Computed values

ScTaO4 (space group P21/c), on the lattice of YTaO4 | GGA-PBEsol | computed energy gap 2.49 eV
WMoSi4 (space group P2), under biaxial strain of -3% in the (001) plane | HSE | computed energy gap 0.59 eV
LuSiGeTaO8 (space group I-4m2) | SCAN | computed energy gap 3.85 eV
Ge2SiN4 (space group P21/m), +3% biaxial strain in the (001) plane | HSE06@PBE | computed energy gap 4.09 eV
Ge6Sn2Se7Te (space group Pm), under biaxial strain of +1.5% in the (001) plane | HSE06@PBE | computed energy gap 0.55 eV
GaAl2P3 (space group P3m1) | AM05 | computed energy gap 1.56 eV
Ga3AlP2As2 (space group P-4m2) | r²SCAN | computed energy gap 1.63 eV
Pb3CdS4 (space group Pmmm), under biaxial strain of -1% in the (001) plane | PW91 | computed energy gap 0.00 eV
sodium hexafluoroscandate (space group P2_1/c), under biaxial strain of +1% in the (001) plane | PW91 | computed energy gap 7.00 eV
Co4GeSi3 (space group P2_1), strained +2.25% in shear between [100] and [010] | GGA-PBE | computed energy gap 0.00 eV
Mg2Zn3O5 (space group Cm), under biaxial strain of -1% in the (001) plane | AM05 | computed energy gap 1.73 eV; vs experiment: Zn0.6Mg0.4O (alloy, wurtzite, P63mc): optical gap = 4.35 eV (film, 298 K, direct-gap plot, excitonic edge, barrier layer, optical transmittance)
Sn5Ge3 (space group Cm), Cm order with 50% unlike pairs | GGA-PBEsol | computed energy gap 0.00 eV
ScGaN2 (space group R-3m), at the lattice parameters of ScInN2 | HSEsol+SOC | computed energy gap 2.59 eV
half-Heusler TiCoSb (space group F-43m), +2.4% uniaxial strain along [110] | GW (G0W0@PBE) | computed energy gap 1.36 eV
SnGeO2, sheet | PBE0@PBE | computed energy gap 3.22 eV
Fe3AlC (space group Pm-3m), on the lattice of Ti3AlC | LDA | computed energy gap 0.00 eV